First-principles data

Q: What does r2SCAN on r2SCAN+rVV10 geometries give for a surface Pt atom (bonded to H and 9 Pt, and to Si of the adsorbate; 0.1 Å above the adsorbate-free surface's top heavy atom) beside reacted SiH3(NiPr2) (split into C6H14NSi (on Pt) and 3 × H (on Pt)) on bare Pt(111) (coverage 0.94 per nm²) (remark: other products may be lower)?
A: The ground-state partial charge on Pt from Bader analysis is -0.39 e and the QTAIM charge of Pt in the presence of the core hole, including the hole's charge is -0.24 e.